Relaxed structures from a DFT study of Zn on Si's site at the Frank partial of interstitial type in Si (Fd-3m)

They can include metastable forms and reference structures, such as a clean host or a free molecule. Learned potentials proposed many of the starting structures, and made any amorphous part.

The defect in the dipole's cell (Si623Zn), relaxed in r2SCAN:
624
Lattice="20.0514 -20.3168 -0.0005 20.2121 20.3168 -0.0013 0 0 15.3992" pbc="T T T"
Si 25.354 -12.395 0.017
Si 18.651 -9.758 0.018
Si 14.119 -9.16 0.007
Si 20.902 -9.007 0.035
Si 14.138 -6.769 0.043
Si 25.567 6.793 0.032
Si 18.798 9.018 0.035
Si 25.582 9.186 -0.002
Si 21.046 9.771 0.014
Si 14.335 12.391 0.019
Si 25.372 -10.052 0.051
Si 27.656 -9.526 0.091
Si 27.654 -7.144 0.102
Si 20.935 -6.655 0.07
Si 29.91 -6.555 0.103
Si 23.217 -5.965 0.086
Si 16.374 -5.897 0.064
Si 29.955 -4.155 0.13
Si 23.275 -3.588 0.117
Si 16.391 -3.517 0.112
Si 25.575 -2.889 0.134
Si 11.802 -2.811 0.119
Si 18.672 -2.738 0.118
Si 21.049 2.75 0.114
Si 27.933 2.86 0.108
Si 23.328 3.532 0.1
Si 16.455 3.601 0.131
Si 23.335 5.913 0.055
Si 16.497 5.976 0.092
Si 9.775 6.558 0.126
Si 18.776 6.667 0.071
Si 12.039 7.139 0.112
Si 12.037 9.521 0.092
Si 14.322 10.049 0.054
Si 25.663 -0.474 0.204
Si 18.728 -0.366 0.179
Si 21.009 0.377 0.172
Si 14.167 2.892 0.161
Si 9.754 4.162 0.174
Si 27.983 0.358 0.333
Si 14.178 0.472 0.274
Si 11.914 -0.295 0.426
Si 8.291 -1.335 1.477
Si 31.491 1.463 1.548
Si 6.003 -1.134 1.603
Si 33.742 -1.128 1.712
Si 5.942 1.127 1.659
Si 33.738 1.141 1.694
Si 3.83 1.955 1.746
Si 37.777 1.977 1.738
Si 22.071 18.352 1.74
Si 19.717 -19.146 1.756
Si 17.548 -15.997 1.846
Si 6.383 -4.762 1.843
Si 8.502 -3.63 1.842
Si 35.849 -1.952 1.779
Si 22.124 16.01 1.839
Si 19.921 19.158 1.762
Si 24.111 -16.062 1.874
Si 19.745 -15.205 1.861
Si 26.439 -13.253 1.942
Si 13.094 -13.179 1.879
Si 19.75 -12.873 1.901
Si 15.274 -12.215 1.896
Si 21.985 -12.145 1.92
Si 15.281 -9.861 1.929
Si 10.811 -9.567 1.895
Si 17.509 -9.01 1.947
Si 10.857 -7.189 1.89
Si 33.346 -4.77 1.926
Si 35.632 -4.253 1.883
Si 31.219 3.724 1.881
Si 6.356 4.738 1.899
Si 33.326 4.822 1.86
Si 28.843 7.223 1.886
Si 22.196 9.032 1.941
Si 28.888 9.601 1.89
Si 24.423 9.893 1.92
Si 17.703 12.152 1.919
Si 24.43 12.25 1.886
Si 19.937 12.883 1.898
Si 26.613 13.229 1.866
Si 19.932 15.215 1.858
Si 28.739 -10.443 2.021
Si 22.012 -9.809 1.958
Si 24.288 -9.181 1.978
Si 30.999 -7.49 2.019
Si 24.317 -6.816 2.01
Si 17.529 -6.649 1.984
Si 26.598 -6.2 2.03
Si 12.981 -6.029 1.971
Si 19.794 -5.876 1.998
Si 12.971 -3.593 2.034
Si 19.833 -3.512 2.035
Si 22.128 -2.784 2.044
Si 15.234 -2.736 2.044
Si 24.493 2.752 2.026
Si 19.891 3.528 2.034
Si 26.743 3.623 2.018
Si 19.92 5.892 1.997
Si 26.726 6.058 1.961
Si 13.107 6.204 2.04
Si 22.182 6.669 1.977
Si 15.388 6.821 2.014
Si 8.692 7.494 2.035
Si 15.41 9.184 1.981
Si 17.684 9.816 1.957
Si 10.952 10.445 2.018
Si 13.258 13.231 1.957
Si 26.654 -3.791 2.058
Si 28.933 -3.141 2.096
Si 22.189 -0.408 2.08
Si 17.582 0.42 2.111
Si 24.483 0.352 2.108
Si 17.602 2.796 2.057
Si 10.789 3.154 2.133
Si 13.069 3.797 2.076
Si 15.312 -0.341 2.17
Si 28.892 -0.695 2.392
Si 10.871 0.717 2.428
Si 8.815 -0.065 3.341
Si 30.914 0.108 3.338
Si 5.022 -1.923 3.55
Si 32.556 -1.579 3.639
Si 7.135 1.596 3.584
Si 34.7 1.947 3.62
Si 20.737 -18.344 3.689
Si 2.865 -1.157 3.657
Si 36.848 -1.144 3.698
Si 2.825 1.156 3.67
Si 36.839 1.169 3.689
Si 18.93 18.351 3.703
Si 20.821 -16.002 3.783
Si 23.04 -15.265 3.802
Si 16.47 -15.222 3.783
Si 23.075 -12.951 3.842
Si 16.434 -12.9 3.817
Si 18.646 -12.095 3.832
Si 11.957 -10.222 3.822
Si 9.708 -6.535 3.805
Si 5.178 -4.212 3.758
Si 9.726 -4.145 3.79
Si 32.257 -3.871 3.825
Si 7.438 3.88 3.822
Si 29.964 4.201 3.804
Si 34.518 4.238 3.774
Si 29.984 6.583 3.811
Si 32.125 7.733 3.804
Si 25.581 9.187 3.848
Si 27.74 10.258 3.815
Si 21.049 12.112 3.826
Si 27.784 12.622 3.796
Si 23.261 12.924 3.807
Si 16.616 12.952 3.845
Si 23.222 15.245 3.769
Si 16.648 15.266 3.808
Si 18.862 16.008 3.784
Si 25.355 -12.394 3.867
Si 25.373 -10.05 3.901
Si 18.653 -9.755 3.869
Si 27.658 -9.522 3.942
Si 14.12 -9.158 3.857
Si 20.902 -9.007 3.886
Si 14.139 -6.767 3.893
Si 20.93 -6.656 3.921
Si 23.209 -5.969 3.937
Si 16.376 -5.896 3.913
Si 23.326 3.529 3.945
Si 23.334 5.912 3.903
Si 16.497 5.975 3.941
Si 18.775 6.667 3.919
Si 25.565 6.795 3.882
Si 18.799 9.018 3.884
Si 12.036 9.522 3.941
Si 21.046 9.771 3.863
Si 14.324 10.041 3.909
Si 14.341 12.38 3.878
Si 27.659 -7.14 3.953
Si 29.922 -6.556 3.96
Si 29.945 -4.158 3.998
Si 23.261 -3.592 3.969
Si 16.392 -3.516 3.96
Si 25.549 -2.884 3.988
Si 11.802 -2.811 3.969
Si 18.674 -2.737 3.963
Si 18.738 -0.366 4.018
Si 21.024 0.377 4.003
Si 21.049 2.75 3.96
Si 27.907 2.84 3.953
Si 14.167 2.892 4.01
Si 16.455 3.6 3.979
Si 9.753 4.161 4.024
Si 9.774 6.557 3.976
Si 12.038 7.139 3.961
Si 25.551 -0.46 4.091
Si 14.178 0.471 4.122
Si 27.807 0.317 4.222
Si 11.914 -0.296 4.274
Si 8.285 -1.335 5.327
Si 31.402 1.363 5.326
Si 5.996 -1.134 5.457
Si 5.929 1.127 5.515
Si 33.685 1.154 5.501
Si 19.754 -19.148 5.628
Si 35.847 -1.948 5.622
Si 33.743 -1.108 5.57
Si 3.814 1.953 5.605
Si 37.827 1.984 5.622
Si 22.082 18.35 5.598
Si 19.936 19.158 5.625
Si 24.107 -16.065 5.725
Si 17.561 -15.992 5.703
Si 19.754 -15.202 5.716
Si 13.082 -13.201 5.725
Si 15.266 -12.227 5.745
Si 10.81 -9.566 5.746
Si 10.858 -7.188 5.74
Si 6.382 -4.761 5.693
Si 33.333 -4.737 5.749
Si 35.627 -4.249 5.727
Si 8.501 -3.63 5.692
Si 31.193 3.659 5.693
Si 6.353 4.737 5.749
Si 33.309 4.791 5.702
Si 28.835 7.232 5.74
Si 28.885 9.608 5.743
Si 24.428 12.253 5.736
Si 19.94 12.882 5.75
Si 26.611 13.231 5.716
Si 19.937 15.213 5.712
Si 22.13 16.008 5.692
Si 26.437 -13.254 5.792
Si 19.754 -12.871 5.754
Si 21.988 -12.144 5.771
Si 15.275 -9.87 5.779
Si 22.012 -9.809 5.808
Si 24.287 -9.183 5.828
Si 17.504 -9.016 5.797
Si 17.524 -6.654 5.835
Si 12.982 -6.028 5.821
Si 19.787 -5.881 5.849
Si 19.918 5.892 5.846
Si 26.72 6.056 5.81
Si 22.18 6.669 5.824
Si 22.195 9.032 5.79
Si 15.412 9.179 5.833
Si 17.686 9.814 5.808
Si 24.421 9.896 5.769
Si 17.707 12.149 5.772
Si 13.253 13.253 5.794
Si 28.739 -10.444 5.871
Si 31.001 -7.496 5.872
Si 24.312 -6.82 5.859
Si 26.591 -6.203 5.879
Si 26.631 -3.795 5.907
Si 12.972 -3.592 5.883
Si 19.822 -3.517 5.886
Si 22.111 -2.787 5.896
Si 15.235 -2.736 5.893
Si 22.138 -0.41 5.947
Si 17.601 2.795 5.904
Si 24.474 2.751 5.88
Si 19.889 3.527 5.881
Si 26.731 3.617 5.864
Si 13.07 3.796 5.926
Si 13.108 6.203 5.888
Si 15.39 6.817 5.866
Si 8.691 7.493 5.885
Si 10.954 10.441 5.869
Si 28.908 -3.15 5.953
Si 15.315 -0.341 6.015
Si 17.586 0.419 5.953
Si 24.402 0.354 5.983
Si 10.79 3.153 5.983
Si 28.824 -0.708 6.225
Si 10.875 0.716 6.276
Si 8.82 -0.065 7.187
Si 30.861 0.078 7.166
Si 5.02 -1.923 7.407
Si 7.142 1.597 7.428
Si 32.528 -1.585 7.477
Si 2.862 -1.158 7.519
Si 36.834 -1.143 7.548
Si 2.819 1.155 7.541
Si 36.8 1.17 7.525
Si 34.65 1.945 7.45
Si 20.728 -18.346 7.574
Si 20.821 -16.003 7.64
Si 16.462 -15.227 7.633
Si 5.178 -4.212 7.611
Si 9.727 -4.144 7.639
Si 29.963 4.176 7.633
Si 34.506 4.236 7.622
Si 29.986 6.567 7.649
Si 27.783 12.625 7.646
Si 23.223 15.245 7.623
Si 18.858 16.011 7.632
Si 18.92 18.354 7.555
Si 23.039 -15.266 7.655
Si 23.073 -12.952 7.694
Si 16.429 -12.905 7.667
Si 25.353 -12.396 7.718
Si 18.642 -12.099 7.682
Si 11.957 -10.229 7.671
Si 18.649 -9.758 7.719
Si 14.118 -9.163 7.707
Si 20.898 -9.011 7.736
Si 14.137 -6.771 7.743
Si 9.708 -6.534 7.654
Si 32.25 -3.878 7.668
Si 7.439 3.881 7.67
Si 25.558 6.798 7.728
Si 32.123 7.723 7.652
Si 18.8 9.017 7.736
Si 25.578 9.19 7.696
Si 21.047 9.769 7.714
Si 27.737 10.263 7.666
Si 21.05 12.111 7.678
Si 14.338 12.392 7.717
Si 23.261 12.923 7.66
Si 16.615 12.955 7.693
Si 16.644 15.269 7.654
Si 25.371 -10.052 7.751
Si 27.656 -9.525 7.792
Si 27.654 -7.143 7.801
Si 20.925 -6.66 7.771
Si 29.918 -6.563 7.81
Si 23.204 -5.973 7.786
Si 16.373 -5.898 7.764
Si 29.937 -4.166 7.844
Si 23.248 -3.597 7.82
Si 16.389 -3.518 7.812
Si 25.532 -2.889 7.838
Si 11.803 -2.811 7.819
Si 18.668 -2.739 7.816
Si 21.038 2.75 7.811
Si 27.894 2.833 7.797
Si 23.313 3.534 7.795
Si 16.457 3.598 7.83
Si 23.328 5.915 7.754
Si 16.498 5.972 7.792
Si 9.775 6.557 7.825
Si 18.777 6.666 7.77
Si 12.04 7.137 7.81
Si 12.038 9.519 7.79
Si 14.323 10.048 7.753
Si 25.518 -0.465 7.936
Si 18.717 -0.367 7.875
Si 20.99 0.378 7.865
Si 14.168 2.891 7.859
Si 9.754 4.161 7.873
Si 14.183 0.471 7.971
Si 11.919 -0.296 8.123
Si 27.771 0.308 8.062
Si 31.375 1.363 9.136
Si 8.295 -1.335 9.175
Si 6.007 -1.134 9.305
Si 33.655 1.151 9.346
Si 33.714 -1.111 9.418
Si 5.948 1.126 9.363
Si 19.686 -19.147 9.494
Si 6.384 -4.761 9.544
Si 8.504 -3.63 9.542
Si 35.824 -1.945 9.471
Si 3.837 1.955 9.454
Si 37.734 1.972 9.497
Si 31.182 3.654 9.534
Si 22.123 16.01 9.542
Si 22.061 18.353 9.454
Si 19.907 19.158 9.486
Si 24.112 -16.062 9.576
Si 17.542 -16.001 9.557
Si 19.74 -15.21 9.568
Si 26.439 -13.253 9.642
Si 13.079 -13.209 9.575
Si 19.745 -12.878 9.605
Si 15.261 -12.232 9.595
Si 21.981 -12.149 9.622
Si 15.273 -9.874 9.629
Si 10.809 -9.569 9.593
Si 17.502 -9.019 9.647
Si 10.857 -7.19 9.589
Si 33.334 -4.743 9.591
Si 35.624 -4.248 9.575
Si 6.357 4.738 9.6
Si 33.301 4.781 9.555
Si 28.836 7.224 9.58
Si 22.196 9.031 9.642
Si 28.885 9.602 9.587
Si 24.422 9.893 9.621
Si 17.703 12.153 9.622
Si 24.43 12.25 9.588
Si 19.936 12.884 9.6
Si 13.253 13.248 9.639
Si 26.612 13.23 9.568
Si 19.93 15.216 9.563
Si 28.74 -10.445 9.72
Si 22.007 -9.814 9.658
Si 24.282 -9.188 9.678
Si 31.002 -7.502 9.719
Si 24.306 -6.825 9.708
Si 17.522 -6.657 9.685
Si 26.586 -6.211 9.729
Si 12.98 -6.03 9.671
Si 19.785 -5.883 9.7
Si 12.971 -3.593 9.734
Si 19.82 -3.519 9.738
Si 22.108 -2.789 9.75
Si 15.234 -2.736 9.745
Si 24.464 2.753 9.725
Si 19.889 3.527 9.737
Si 26.716 3.627 9.701
Si 19.919 5.891 9.699
Si 26.715 6.061 9.654
Si 13.108 6.203 9.739
Si 22.18 6.669 9.679
Si 15.39 6.819 9.713
Si 8.692 7.493 9.735
Si 15.411 9.182 9.678
Si 17.685 9.816 9.658
Si 10.955 10.437 9.717
Si 26.621 -3.805 9.752
Si 28.894 -3.164 9.794
Si 22.124 -0.411 9.797
Si 17.582 0.419 9.814
Si 24.383 0.355 9.828
Si 17.601 2.795 9.759
Si 10.791 3.154 9.832
Si 13.071 3.796 9.775
Si 15.312 -0.341 9.871
Si 28.795 -0.72 10.039
Si 10.878 0.717 10.125
Si 8.825 -0.067 11.038
Si 30.828 0.057 10.956
Si 5.027 -1.924 11.251
Si 32.502 -1.597 11.334
Si 7.15 1.596 11.281
Si 20.741 -18.345 11.399
Si 2.871 -1.158 11.36
Si 36.78 -1.148 11.419
Si 2.829 1.154 11.374
Si 36.686 1.164 11.414
Si 34.487 1.898 11.381
Si 18.88 18.357 11.414
Si 20.822 -16.003 11.486
Si 23.04 -15.265 11.503
Si 16.44 -15.245 11.486
Si 23.074 -12.951 11.543
Si 16.415 -12.92 11.519
Si 18.631 -12.108 11.533
Si 11.957 -10.227 11.52
Si 9.708 -6.535 11.504
Si 5.178 -4.213 11.46
Si 9.728 -4.145 11.489
Si 32.25 -3.892 11.509
Si 7.442 3.881 11.521
Si 29.953 4.182 11.473
Si 34.478 4.204 11.483
Si 29.987 6.572 11.494
Si 32.121 7.725 11.5
Si 25.581 9.186 11.548
Si 27.741 10.256 11.515
Si 21.049 12.112 11.527
Si 27.785 12.62 11.496
Si 23.261 12.923 11.508
Si 16.61 12.958 11.545
Si 23.222 15.244 11.47
Si 16.635 15.274 11.508
Si 18.849 16.012 11.484
Si 25.354 -12.395 11.567
Si 25.372 -10.052 11.601
Si 18.645 -9.765 11.569
Si 27.656 -9.526 11.641
Si 14.118 -9.163 11.556
Si 20.895 -9.014 11.586
Si 27.657 -7.145 11.65
Si 14.138 -6.77 11.593
Si 20.925 -6.662 11.622
Si 23.205 -5.974 11.637
Si 16.373 -5.898 11.615
Si 27.88 2.853 11.628
Si 23.333 5.913 11.607
Si 16.497 5.976 11.642
Si 18.776 6.667 11.621
Si 25.565 6.793 11.583
Si 18.799 9.018 11.585
Si 12.037 9.519 11.641
Si 21.046 9.77 11.564
Si 14.323 10.044 11.6
Si 14.336 12.385 11.565
Si 29.92 -6.573 11.655
Si 29.942 -4.18 11.677
Si 23.253 -3.598 11.671
Si 16.39 -3.518 11.663
Si 25.541 -2.892 11.688
Si 11.802 -2.811 11.669
Si 18.67 -2.738 11.669
Si 18.726 -0.367 11.733
Si 21.006 0.377 11.728
Si 21.045 2.75 11.666
Si 14.167 2.892 11.71
Si 23.324 3.531 11.654
Si 16.455 3.6 11.681
Si 9.756 4.161 11.723
Si 9.775 6.558 11.675
Si 12.04 7.138 11.66
Si 25.502 -0.472 11.77
Si 14.18 0.472 11.824
Si 27.735 0.344 11.853
Si 11.917 -0.295 11.975
Si 8.294 -1.336 13.026
Si 31.043 1.258 13.011
Si 6.006 -1.134 13.153
Si 5.944 1.127 13.21
Si 19.72 -19.15 13.313
Si 35.743 -1.929 13.341
Si 33.587 -1.155 13.345
Si 33.401 1.101 13.286
Si 3.832 1.955 13.297
Si 37.78 1.973 13.302
Si 22.074 18.349 13.291
Si 19.925 19.157 13.316
Si 24.112 -16.063 13.424
Si 17.549 -16.001 13.401
Si 19.745 -15.205 13.414
Si 13.06 -13.223 13.427
Si 15.248 -12.241 13.445
Si 10.811 -9.568 13.443
Si 10.857 -7.189 13.439
Si 6.384 -4.763 13.393
Si 33.328 -4.76 13.441
Si 35.611 -4.242 13.428
Si 8.503 -3.631 13.391
Si 31.127 3.602 13.381
Si 6.357 4.737 13.449
Si 33.266 4.758 13.402
Si 28.845 7.222 13.434
Si 28.888 9.6 13.439
Si 24.43 12.25 13.436
Si 19.936 12.883 13.448
Si 26.613 13.228 13.416
Si 19.93 15.215 13.41
Si 22.124 16.008 13.39
Si 26.438 -13.254 13.491
Si 19.75 -12.873 13.452
Si 21.986 -12.143 13.47
Si 15.269 -9.879 13.478
Si 22.015 -9.805 13.507
Si 24.293 -9.176 13.527
Si 17.499 -9.021 13.497
Si 17.523 -6.657 13.535
Si 12.981 -6.029 13.521
Si 19.919 5.892 13.548
Si 26.727 6.056 13.509
Si 22.181 6.67 13.528
Si 22.196 9.032 13.491
Si 15.41 9.184 13.53
Si 17.684 9.816 13.507
Si 24.423 9.893 13.471
Si 17.703 12.151 13.469
Si 13.25 13.237 13.486
Si 28.738 -10.447 13.57
Si 30.997 -7.502 13.573
Si 24.325 -6.807 13.556
Si 26.612 -6.188 13.577
Si 19.787 -5.882 13.55
Si 26.676 -3.767 13.598
Si 12.971 -3.592 13.584
Si 19.826 -3.517 13.589
Si 28.973 -3.104 13.611
Si 22.118 -2.787 13.601
Si 15.234 -2.736 13.595
Si 17.601 2.796 13.608
Si 24.489 2.751 13.583
Si 19.89 3.528 13.587
Si 26.746 3.619 13.569
Si 13.071 3.797 13.626
Si 13.107 6.204 13.589
Si 15.389 6.821 13.564
Si 8.691 7.492 13.585
Si 10.953 10.437 13.568
Si 28.961 -0.6 13.718
Si 22.159 -0.41 13.659
Si 15.312 -0.341 13.721
Si 17.581 0.42 13.664
Si 24.438 0.351 13.699
Si 10.791 3.155 13.683
Si 10.875 0.717 13.976
Si 8.822 -0.066 14.888
Si 5.025 -1.924 15.1
Si 7.146 1.597 15.129
Si 34.58 1.927 15.128
Si 20.739 -18.345 15.239
Si 2.869 -1.158 15.206
Si 36.813 -1.148 15.237
Zn 30.813 0.074 15.161
Si 2.828 1.155 15.22
Si 36.75 1.166 15.2
Si 18.905 18.355 15.24
Si 20.822 -16.003 15.333
Si 16.447 -15.235 15.326
Si 5.178 -4.213 15.308
Si 9.727 -4.145 15.339
Si 32.423 -1.675 15.293
Si 34.486 4.223 15.314
Si 27.785 12.62 15.345
Si 23.222 15.244 15.319
Si 18.851 16.012 15.33
Si 23.04 -15.265 15.351
Si 23.074 -12.951 15.391
Si 16.423 -12.91 15.363
Si 18.638 -12.1 15.379
Si 11.957 -10.223 15.37
Si 9.708 -6.535 15.354
Si 32.279 -3.957 15.394
Si 7.441 3.881 15.37
Si 29.989 4.184 15.359
Si 29.995 6.571 15.351
Si 32.125 7.731 15.356
Si 27.741 10.257 15.365
Si 21.049 12.112 15.375
Si 23.261 12.923 15.358
Si 16.612 12.956 15.391
Si 16.637 15.271 15.351
